HSE06 hybrid DFT predicts that Ag₇Zr₆F₃₁ [R3̄] (-1% [112̄0] uniaxial strain) has a theoretical band gap of 4.87 eV.
PET-OMat-S (machine-learned potential) gives W₂Ru₅Pt [Amm2] a shear modulus (Hill average) of 150.0 GPa, a Young's modulus (Hill average) of 382.7 GPa, a Poisson's ratio (Hill average) of 0.276, a longitudinal speed of sound in a polycrystal of 5.623 km/s, a transverse speed of sound in a polycrystal of 3.129 km/s and an elastic Debye temperature of 425.7 K.